Calculated properties

Calculations on La2Zn6PbSi3 (space group P-6m2, no. 187) with r²SCAN (remark: doubtful: the cell and its end members may not have kept one structure) yield a mixing enthalpy with respect to P6/mmm LaZn3Si2 and P6/mmm LaZn3Pb2 of 25.87 meV/atom. With revTPSS, we obtain for LaZn3PbSi (space group P6_3/mmc, no. 194) (remark: doubtful: it includes the strain energy of another functional's geometry) a mixing enthalpy with respect to P6/mmm LaZn3Si2 and P6/mmm LaZn3Pb2 of 71.00 meV/atom.